First-principles data

GGA-PBEsol gives SrCaSn2O6 (Imm2, no. 44) (remark: doubtful: it includes the strain energy of another functional's geometry) an energy of formation of -2.32 eV per atom.

DFT-LDA gives MoReS2Se2 (P3m1) an energy of formation of -0.61 eV per atom.

DFT-LDA gives TaWSe4 (P-3m1) (remark: doubtful: it includes the strain energy of another functional's geometry) an energy of formation of -0.70 eV per atom.

revPBE predicts that Ge3SSeTe (Cm, no. 8) (remark: doubtful: it includes the strain energy of another functional's geometry) has an energy of formation of -0.13 eV per atom.

GGA-PBEsol predicts that Co6Mn (P-3m1) has an energy of formation of 0.01 eV per atom.

PET-OMAD-S (machine-learned potential) gives MoP (P-6m2) an energy of formation of -0.76 eV per atom.

LAK gives CdHg6Se3Te4 (R3m) (remark: doubtful: it includes the strain energy of another functional's geometry) an energy of formation of -0.10 eV per atom.

PBE+U gives Mn5AgF12 (Cmmm) an energy of formation of -2.73 eV per atom.

DFT-LDA gives PtAgCuAl (Pmmm, no. 47) (remark: doubtful: it includes the strain energy of another functional's geometry) an energy of formation of -0.37 eV per atom.

GGA-PBEsol gives W2GeSi3 (Pm) an energy of formation of -0.33 eV per atom.

RPBE predicts that HfMoN2 (P-6m2, no. 187) has an energy of formation of -0.66 eV per atom.

MACE-MPA-0 (machine-learned potential) predicts that ordered Ta1.5Nb0.5Se5 (P4mm, no. 99) has an energy of formation of -0.27 eV per atom.

GGA-PBE predicts that Pb4HgSnS6 (P-3m1) has an energy of formation of -0.43 eV per atom.

PET-OMAD-S (machine-learned potential) predicts that Cd3MgS3Se (R3m, no. 160) has an energy of formation of -0.80 eV per atom.

GGA-PBE gives InGaS3 (R-3) an energy of formation of -0.51 eV per atom.

r²SCAN gives TaNi2 (I4/mmm, no. 139) (remark: doubtful: it includes the strain energy of another functional's geometry) an energy of formation of -0.31 eV per atom.

r²SCAN predicts that Sr2YInSe5 (Cmc21) (remark: doubtful: it includes the strain energy of another functional's geometry) has an energy of formation of -1.86 eV per atom.

PBE+U gives Gd2Ag5Al5 (Pmmm, no. 47) an energy of formation of -0.33 eV per atom.

PET-OMAD-S (machine-learned potential) predicts that Cs2AuInCl6 (P4/mmm, no. 123) has an energy of formation of -1.30 eV per atom.

PET-MAD-S 1.6 (machine-learned potential) gives GaInAsN (R3m, no. 160) an energy of formation of 0.10 eV per atom.

DFT-LDA predicts that Hf2Ti2CrN5 (Imm2, no. 44) (remark: doubtful: it includes the strain energy of another functional's geometry) has an energy of formation of -1.86 eV per atom.

rev-vdW-DF2 predicts that Ti3Nb3Al2C4 (P-3m1, no. 164) has an energy of formation of -0.77 eV per atom.

MACE-MPA-0 (machine-learned potential) predicts that TiCl3 (P-31m) (remark: doubtful: it includes the strain energy of another functional's geometry) has an energy of formation of -1.72 eV per atom. In the lab, TiCl3 (phase not stated) shows a formation enthalpy of -1.868 eV/atom (298 K, reduction equilibria).

GGA-PBEsol predicts that TiSiC2 (P-4m2, no. 115) has an energy of formation of -0.04 eV per atom.

GGA-PBE gives In2GaAlAs4 (P3m1, no. 156) (remark: doubtful: it includes the strain energy of another functional's geometry) an energy of formation of -0.29 eV per atom.

GGA-PBE gives SrNi9As2P3 (P6_3/mmc, no. 194) an energy of formation of -0.59 eV per atom.

GGA-PBEsol predicts that MnFeNi6 (P4/mmm, no. 123) (remark: doubtful: it includes the strain energy of another functional's geometry) has an energy of formation of -0.08 eV per atom.

GGA-PBE predicts that SrTiO3 (P4/mbm, no. 127) has an energy of formation of -3.37 eV per atom. Experiment gives SrTiO3 (Pm-3m) a formation enthalpy of -400.9 kcal/mol (298 K).

r²SCAN gives RuCoNi (I4mm, no. 107) (remark: doubtful: it includes the strain energy of another functional's geometry) an energy of formation of 0.19 eV per atom.

WC predicts that W2C (Pbcn, no. 60) has an energy of formation of -0.10 eV per atom. Measurements on W2C (phase not stated) find a formation enthalpy of -6.3 kcal/mol (298 K, combustion calorimetry).

GGA-PBEsol gives Li2AgHF2 (P-3m1, no. 164) an energy of formation of -1.40 eV per atom.

SCAN predicts that zinc blende Si0.5Ge0.5 (remark: doubtful: it includes the strain energy of another functional's geometry) has an energy of formation of 0.03 eV per atom.